Task: estimate the WC result for NbSb2Si2Zr (space group P4mm) (using the ZrNbSi2As2 cell parameters).
Answer: mean density of states in a window of roughly ±0.2 eV centred on EF 0.238 states/eV per atom

Task: estimate the PET-MAD-S 1.6 (machine-learned potential) result for B3BaLiN6Pb3 (space group R-3m).
Answer: Voigt–Reuss–Hill shear modulus 28.71 GPa, Young's modulus (Voigt–Reuss–Hill average) 76.67 GPa, second-order elastic constant C11 116.2 GPa, second-order elastic constant C12 56.24 GPa, second-order elastic constant C13 56.16 GPa and second-order elastic constant C33 130.3 GPa

Q: What does PBEsol give for CrGeO4 (space group P-421m)?
A: The net spin moment is 0.33 μB per atom.

Task: estimate the r2SCAN result for Ba2O3Zn (space group P-3m1).
Answer: electron band mass 0.37 m0

Task: estimate the r2SCAN result for ScCrW4 (space group Cm) (at 3 GPa).
Answer: distance from scandium to the furthest atom in its first coordination sphere 3.228 angstrom and volumetric strain -1.253 %

Q: What does WC give for AsBiRb2Sn2 (space group P3m1) (remark: doubtful: the gap is so narrow that the bands may be crossed or inverted)?
A: The computed band gap Eg is 0.11 eV.

Q: What does HSE12s give for Zr4NbC4 (space group I4/m)?
A: The second-order elastic constant C33 is 351.2 GPa, the second-order elastic constant C44 is 109.6 GPa, the polycrystalline Poisson's ratio ν (Hill average) is 0.243, the longitudinal wave speed cL in a polycrystal is 7.513 km/s, the isotropic aggregate VS is 4.378 km/s and the Debye temperature ΘD from the average sound velocity is 601.7 K.

Q: What does r2SCAN give for LuO2P2YZn2 (space group P2/m)?
A: The E_f is -2.08 eV atom⁻¹.

Q: What does WC give for RbInS2 (space group R-3m)?
A: The second-order elastic constant C33 is 83.89 GPa, the second-order elastic constant C44 is 25.65 GPa, the polycrystalline Poisson's ratio ν (Hill average) is 0.280, the longitudinal wave speed cL in a polycrystal is 4.265 km/s, the isotropic aggregate VS is 2.359 km/s and the Debye temperature ΘD from the average sound velocity is 267.1 K.

Q: What does r2SCAN give for B2 rhodium aluminide ((001) plane strained biaxially by +1.5%)?
A: The volumetric mass density is 8.017 g/cc, the mean nearest-neighbor separation is 2.595 angstrom, the minimum first-shell distance around Rh is 2.595 angstrom, the distance from rhodium to the furthest atom in its first coordination sphere is 2.595 angstrom and the out-of-plane strain normal to (001) is -1.093 %.
When unstrained RhAl (Pm-3m) is measured, the density is 8.1 g/cm³ (X-ray).

Q: What does r2SCAN give for Nb6WPd (space group I4/mmm)?
A: The mean density of states in a window of roughly ±0.2 eV centred on EF is 0.726 states/eV per atom, the Voigt–Reuss–Hill shear modulus is 66.26 GPa, the Young's modulus (Voigt–Reuss–Hill average) is 178.9 GPa, the second-order elastic constant C11 is 295.2 GPa, the second-order elastic constant C12 is 161.1 GPa and the second-order elastic constant C13 is 147.6 GPa.

Q: What does r2SCAN give for BInLi2S4 (space group I-4)?
A: The electron band mass is 0.45 m0.

Task: estimate the r2SCAN result for BaCa3O4 (space group Cmmm) (at 4.5 GPa).
Answer: computed band gap Eg 3.14 eV

Q: What does r2SCAN+D3(BJ) give for As2Bi4Se3 (space group P-3m1) ([1-100] axis strained uniaxially by +1.5%)?
A: The E_strain is 1.535 meV atom⁻¹ and the uniaxial normal stress (compression negative) is 1.192 GPa.

Q: What does r2SCAN give for AlCa4Ni4 (space group C2/m)?
A: The V/N is 20.4 Å^3/atom.

Task: estimate the PET-MAD-S 1.6 (machine-learned potential) result for Ta4AuC2P (space group P-6m2) (remark: without LO-TO splitting).
Answer: highest Γ-point phonon frequency 618 cm^-1

Q: What does Stillinger-Weber (force field) give for Hg4Se2Te3Zn (space group R3m)?
A: The lowest optical phonon frequency at Γ (imaginary shown as negative) is 23.91 cm^-1.

Task: estimate the PBEsol result for AgAsI6Li2 (space group R-3) (at a pressure of 6 GPa).
Answer: harmonic average of the effective mass of holes over crystal directions 0.416 m0

Task: estimate the HSE06 result for CoSi3Zr2 (space group P6_3/mmc).
Answer: second-order elastic constant C33 389.7 GPa, second-order elastic constant C44 101.4 GPa, polycrystalline Poisson's ratio ν (Hill average) 0.243, longitudinal wave speed cL in a polycrystal 7.189 km/s, isotropic aggregate VS 4.191 km/s and Debye temperature ΘD from the average sound velocity 569.5 K

Task: estimate the HSE06 result for B2Hf3 (space group P4/mbm).
Answer: computed band gap Eg 0.00 eV

Q: What does r2SCAN give for As5Ir5Ta4 (space group I-4)?
A: The E_f is -0.55 eV atom⁻¹.

Q: What does GW (G0W0@HSE06) give for Al4Ga2PSb5 (space group P3m1)?
A: The computed lowest direct band-gap energy E_dir is 0.899 eV and the median optical transition energy is 4.506 eV.

Task: estimate the PBEsol result for BiCoLa4Sb (space group Amm2) (uniaxially strained by +3% along [100], zero transverse strain).
Answer: mean density of states in a window of roughly ±0.2 eV centred on EF 0.761 states/eV per atom, E_strain 8.717 meV atom⁻¹ and uniaxial normal stress (compression negative) 3.063 GPa

Task: estimate the PET-OMAD-S (machine-learned potential) result for Mo3Ta4 (space group R3m).
Answer: Voigt–Reuss–Hill shear modulus 59.62 GPa, Young's modulus (Voigt–Reuss–Hill average) 163.5 GPa, ΔE (vs. C2/m phase) 60.97 meV atom⁻¹, polycrystalline Poisson's ratio ν (Hill average) 0.371, longitudinal wave speed cL in a polycrystal 4.478 km/s and isotropic aggregate VS 2.026 km/s